Computed values

When a 4-atom Mn cluster on bare wurtzite ZnO(10-10) (lowest heaped or upright form) is calculated with r2SCAN+rVV10, the minimum Mn-Mn interatomic distance in the cluster is 2.62 Å, the closest contact with a surface O atom is 1.94 Å, the net atomic charge summed over the cluster, Bader method is 1.79 e, the net Hirshfeld spin moment of the cluster is 9.0 Bohr magnetons and the binding energy of the cluster to the surface, relative to the free cluster in the same frozen geometry (positive if bound) is 7.48 eV.